[r²SCAN] Li2Sr3 [P42/mnm, tetragonal], (0 0 1)-oriented surface, top layer a half layer of Li, then Sr and, on the other side, top layer a half layer of Li, then 2 Sr: surface energy γ̄ (mean of top and bottom surfaces) = 0.46 J/m², half the trace of the mean surface stress tensor (tensile positive) = 0.2 N/m
[r²SCAN] AgZn2GaSe4 [Pm], (001) surface, ending in AgSe over GaSe and, on the other side, ending in ZnSe over ZnSe and GaSe: surface energy γ̄ (mean of top and bottom surfaces) = 0.25 J/m², half the trace of the mean surface stress tensor (tensile positive) = 0.1 N/m
[r²SCAN] Ba2IrPtIn4 [Amm2, orthorhombic], (0 0 1)-oriented surface, top layer a half layer of Ba, then Ba, 2 In and Ir and, on the other side, top layer a half layer of Ba, then 2 In and Pt: surface energy γ̄ (mean of top and bottom surfaces) = 0.70 J/m², half the trace of the mean surface stress tensor (tensile positive) = 0.6 N/m
[r²SCAN] Sr3MgPtO6 [R-3c], (10-11) surface, ending in Sr over O and, on the other side, ending in O over SrMg: surface energy γ̄ (mean of top and bottom surfaces) = 1.38 J/m², energy of occupied surface states above the valence band maximum = 0.49 eV, lowest empty surface level below the bottom of the conduction band = 1.69 eV, half the trace of the mean surface stress tensor (tensile positive) = 0.7 N/m
[r²SCAN] RbOs2O6 [Fd-3m], (100) surface, ending in RbO4 over O and, on the other side, ending in O over 2 Os: surface energy γ̄ (mean of top and bottom surfaces) = 1.00 J/m², half the trace of the mean surface stress tensor (tensile positive) = -0.3 N/m
[r²SCAN] YPd5Al2 [I4/mmm, tetragonal], (1 0 3)-oriented surface, top layer Pd, then Pd and Pd and, on the other side, top layer Al, then Pd: surface energy γ̄ (mean of top and bottom surfaces) = 1.79 J/m², half the trace of the mean surface stress tensor (tensile positive) = 1.0 N/m
[r²SCAN] Zn2SnSiP4 [I-4], (101) surface, ending in Zn over P and, on the other side, ending in P over Zn: surface energy γ̄ (mean of top and bottom surfaces) = 1.09 J/m², half the trace of the mean surface stress tensor (tensile positive) = 1.1 N/m
[r2SCAN+rVV10] CuInTeS [I212121, orthorhombic], (1 0 1)-oriented surface, top layer Cu, then Te and, on the other side, top layer S, then In: surface energy γ̄ (mean of top and bottom surfaces) = 0.48 J/m², half the trace of the mean surface stress tensor (tensile positive) = 0.3 N/m
[r²SCAN] Co3Si4 [C2/m, monoclinic], (1 0 0)-oriented surface, top layer Si, then Co: surface energy γ̄ (mean of top and bottom surfaces) = 1.68 J/m², half the trace of the mean surface stress tensor (tensile positive) = -0.2 N/m
[r²SCAN] NbRhIr2 [P4/mmm], (100) surface, ending in NbIr over RhIr and, on the other side, ending in RhIr over NbIr: surface energy γ̄ (mean of top and bottom surfaces) = 3.20 J/m², half the trace of the mean surface stress tensor (tensile positive) = 2.9 N/m
[r²SCAN] Hf2Al3 [Fdd2], (010) surface, ending in half a plane of Hf over Al: surface energy γ̄ (mean of top and bottom surfaces) = 2.14 J/m², half the trace of the mean surface stress tensor (tensile positive) = 1.6 N/m
[r²SCAN] Ca3Ag2Al7 [R-3m, rhombohedral], (0001)-oriented surface, top layer Al, then Ca and, on the other side, top layer Ca, then 3 Al: surface energy γ̄ (mean of top and bottom surfaces) = 1.07 J/m², half the trace of the mean surface stress tensor (tensile positive) = 1.4 N/m
[r²SCAN] Zr2Fe3Si [P63/mmc, hexagonal], (0001)-oriented surface, top layer Si, then Zr and, on the other side, top layer Zr, then 3 Fe: surface energy γ̄ (mean of top and bottom surfaces) = 2.51 J/m², half the trace of the mean surface stress tensor (tensile positive) = 3.4 N/m
[r2SCAN+rVV10] Cu2CdSnTeSe3 [Cm], (001) surface, ending in half a plane of Cu over 2 Se and, on the other side, ending in half a plane of Cu over TeSe: surface energy γ̄ (mean of top and bottom surfaces) = 0.40 J/m², half the trace of the mean surface stress tensor (tensile positive) = 0.2 N/m
[r2SCAN+rVV10] CuZn2GaTe4 [I-42m, tetragonal], (1 1 0)-oriented surface, top layer CuGaTe2, then Zn2Te2 and, on the other side, top layer Zn2Te2, then CuGaTe2: surface energy γ̄ (mean of top and bottom surfaces) = 0.47 J/m², half the trace of the mean surface stress tensor (tensile positive) = 0.3 N/m
[r²SCAN] YNi2B2C [I4/mmm], (101) surface, ending in Ni over B and, on the other side, ending in Y over Ni: surface energy γ̄ (mean of top and bottom surfaces) = 2.39 J/m², half the trace of the mean surface stress tensor (tensile positive) = 1.0 N/m
[r²SCAN] Ti6Mn5Pt [Immm], (001) surface, ending in Ti2Mn2 over Ti2Mn2 and, on the other side, ending in Ti2MnPt over Ti2Mn2: surface energy γ̄ (mean of top and bottom surfaces) = 1.90 J/m², half the trace of the mean surface stress tensor (tensile positive) = -0.5 N/m
[r²SCAN] HfTi2Pd4Sb4 [I-42m, tetragonal], (1 0 1)-oriented surface, top layer a half layer of Sb, then Pd: surface energy γ̄ (mean of top and bottom surfaces) = 1.29 J/m², half the trace of the mean surface stress tensor (tensile positive) = 1.2 N/m
[r²SCAN] Nb3Ir [Pm-3n], (110) surface, ending in Nb over Ir and, on the other side, ending in Nb over Nb and Ir: surface energy γ̄ (mean of top and bottom surfaces) = 2.95 J/m², half the trace of the mean surface stress tensor (tensile positive) = 2.5 N/m
[r²SCAN] Pd5HgSe [P4/mmm], (100) surface, ending in Pd3Se over Pd2Hg and, on the other side, ending in Pd2Hg over Pd3Se: surface energy γ̄ (mean of top and bottom surfaces) = 1.15 J/m², half the trace of the mean surface stress tensor (tensile positive) = 1.3 N/m
[r²SCAN] Zr2Co3Sn2 [R3m, rhombohedral], (01-12)-oriented surface, top layer 2 Zr, then 2 Co and, on the other side, top layer Co, then 2 Sn: surface energy γ̄ (mean of top and bottom surfaces) = 1.85 J/m², half the trace of the mean surface stress tensor (tensile positive) = 1.7 N/m
[r²SCAN] ScZr2Cu3Al3 [Amm2], (011) surface, ending in Zr over Cu and, on the other side, ending in Sc over Cu: surface energy γ̄ (mean of top and bottom surfaces) = 2.01 J/m², half the trace of the mean surface stress tensor (tensile positive) = 1.3 N/m
[r²SCAN] tetragonal SrHfO3, (0 0 1)-oriented surface, top layer SrO, then HfO2 and, on the other side, top layer HfO2, then SrO: surface energy γ̄ (mean of top and bottom surfaces) = 1.34 J/m², energy of occupied surface states above the valence band maximum = 0.86 eV, half the trace of the mean surface stress tensor (tensile positive) = 0.8 N/m
[r²SCAN] HoPdIn [P-62m, hexagonal], (11-20)-oriented surface, top layer 2 Ho, then In and, on the other side, top layer Ho, then 3 Pd: surface energy γ̄ (mean of top and bottom surfaces) = 1.36 J/m², half the trace of the mean surface stress tensor (tensile positive) = 0.4 N/m